Calculated properties

ferroelectric orthorhombic hafnium oxide, N-on-O substitution adjacent to a N-on-O substitution, charge +3, at a 3-fold site of O and a 4-fold site of O, C1 symmetry, local vibrational mode: the only one, mainly a stretch of N-N by r²SCAN (remark: its lab check passed, but had no case like this) => isotope shift of the harmonic wavenumber (¹⁵N in place of ¹⁴N at both of the defect's N) -65.0 cm-1
gallium nitride (GaN), Sc-on-Ga substitution adjacent to a F-on-N substitution, net magnetization 1 μB (q = +1), 0 μB (q = 0) by r²SCAN + one-dimensional multiphonon theory with HSE06 coupling (remark: one charge is never the lowest (negative U); it has rearranged away from the named sites; such values missed their lab check badly, and real capture can be far faster) => direct multiphonon capture cross-section at 300 K (hole capture at charge 0) 7.3e-17 cm²
gaseous TaCl3(OiPr)2, name: trichlorodiisopropoxotantalum by ωB97X-D3(BJ) => Hirshfeld charge on the Ta atom 0.72 e, least positive Hirshfeld charge on one Cl atom -0.23 e, most positive Hirshfeld charge on one Cl atom -0.18 e, Hirshfeld charge on each isopropoxo ligand -0.04 e
MoC (P-6m2), Mn on C's site, rich limits set by the pure elements or spontaneous vacancies, ignoring other compounds by RPBE on r²SCAN geometries (remark: not checked against measurements) => solution energy (Mo-rich, Mn from bulk Mn) 3.97 eV, solution energy (C-rich, Mn from bulk Mn) 4.33 eV
amorphous InGaZnO4, O atom (bonded to 3 In and 1 Ga; 3.62 Å from the defect) at an O vacancy with one H 2.3 Å away (charge +1; as H on metal; the missing O was bonded to 1 In, 1 Ga and 2 Zn; the metals nearest to the vacant site are Ga at 2.0 Å, Zn at 2.2 Å, Zn at 2.4 Å, In at 3.0 Å and Ga at 3.1 Å) by r²SCAN (remark: not checked against measurements; a learned potential made the glass; without the cell's charged background, about 0.2 eV higher per unit of positive charge; with the core hole its sign may differ) => initial-state O 1s binding-energy shift (relative to its element's mean in the defect-free film) 0.36 eV, initial-state O 1s binding-energy shift (relative to the same atom without the defect) -0.01 eV
gas-phase reaction between Ga(C2H5)3 and NH2 yielding Ga(C2H4)(C2H5)2 and NH3 by abstraction by ωB97M-V//ωB97X-D3(BJ) => Eckart tunneling factor at the highest transition state (100 °C) 1, Eckart tunneling factor at the highest transition state (200 °C) 1, Eckart tunneling factor at the highest transition state (300 °C) 1, Eckart tunneling factor at the highest transition state (400 °C) 1
the gas-phase ligand exchange SiBr4 + Al(C2H5)3 → SiBr3CH2CH3 + Al(C2H5)2Br by ωB97M-V//ωB97X-D3(BJ) => Eckart tunneling factor at the highest transition state (100 °C) 1, Eckart tunneling factor at the highest transition state (200 °C) 1, Eckart tunneling factor at the highest transition state (300 °C) 1, Eckart tunneling factor at the highest transition state (400 °C) 1
tetragonal (P42/nmc) Hf0.5Zr0.5O2 with Sr on 6.25% of the cation sites and W on 6.25% of the cation sites, stress-free, one quasi-random Hf14Zr14Sr2W2O64 cell by r²SCAN (remark: not checked against measurements; the tetragonal cell is distorted, and is tetragonal only on average) => mean optical permittivity 4.86
β-Si3N4(0001) with 6.0 NH2 and 6.0 NH per nm², Si atom (in Cl4Si2; bonded to 3 Cl and Si) of the adsorbed product of the step N-Si(SiCl3)Cl2* + H → N-Si(SiCl3)Cl* + HCl (earlier: Si2Cl6 binds at N-H and loses Cl as HCl; SiCl3 = trichlorosilyl), coverage 0.67 per nm² by r²SCAN on r²SCAN+rVV10 geometries (remark: the product may have lower forms) => Bader charge of Si (ground state) 1.94 e, Bader charge of Si (with the core hole, counting its charge) 1.34 e, adsorbate's gain of Bader electrons with the core hole (which overstates the charge transfer) 0.25
the reaction CH3CHCHC* → CH2CHCHC* + H* on Al/Ru-terminated RuAl(110) by RPBE//rev-vdW-DF2 => activation barrier from the adsorbed reactant 0.73 eV
the product complex of the gas-phase ligand exchange RhH2Cl + AlH3 → RhH3 + AlH2Cl, singlet by PBE0-D3(BJ)//ωB97X-D3(BJ) (remark: not checked against measurements) => enthalpy at 298 K relative to the separated reactants -297.4 kJ/mol
initially bare Mo(100), after adsorbing 10.1 Br per nm², 0.79 nm² cell by r²SCAN+rVV10 (remark: r2SCAN+rVV10's magnetism here may be an artefact) => number of broken back bonds in the cell 0
indium arsenide (InAs), W-on-In substitution, q = +1, S = 2/2, without phonon–carrier scattering, n_def = 1×10²⁰ cm⁻³ by HSE06 (partly with r²SCAN force constants) + T-matrix and Boltzmann transport (remark: the same calculation in r2SCAN missed its lab check on dopants that give free carriers; the defect's scattering is probably a little low; leaves out scattering by the defect's spin or reorientation) => mean phonon-defect scattering rate from the force-constant change alone (0.5 THz) 0.025 ns⁻¹, mean phonon-defect scattering rate from the force-constant change alone (1 THz) 1.1 ns⁻¹, mean phonon-defect scattering rate from the force-constant change alone (1.5 THz) 15 ns⁻¹, mean phonon-defect scattering rate from the force-constant change alone (2 THz) 51 ns⁻¹
reaction Al(CH3CH(CH2)CH3)3* → Al(CH3CH(CH2)CH3)2* + CH3CH(CH2)CH3* on Al/Ni-terminated NiAl(110) precovered with 3.0 (EtCp) per nm², simulation cell of 1.64 nm² in the surface plane by RPBE//rev-vdW-DF2 (remark: only an estimate, as no saddle converged) => energy of the transition state relative to the gas-phase reactant 4.29 eV
ZrN(100) slab, initially bare, with F surface coverage of 28.6 atoms per square nanometre, lateral cell area of 0.84 nm² by r²SCAN+rVV10 (remark: a rebuilt layer, which a real surface needn't reach; from a provisional projection; its electronic state is in doubt; the slab may be too thin) => mean F-Zr ICOHP (added F bonded to 2 Zr) -3.72 eV, mean F-Zr bond order ICOBI (added F bonded to 2 Zr) 0.41
Si0.5Ge0.5(100)-2×1 with 1 ML of Cl (one on every dimer atom), C atom (in C2H6Ga; bonded to 3 H and Ga; one of 2 alike) of reacted GaMe3 (split into C2H6ClGa (with Cl from the slab, on Cl) and CH3 (on Ge)), areal coverage of 0.82 per square nanometer by r²SCAN+rVV10 (remark: one random arrangement of the alloy; other products may be lower) => bond length C-H 1.09 Å, bond length C-Ga 1.94 Å, height above the adsorbate-free surface's top heavy atom 1.8 Å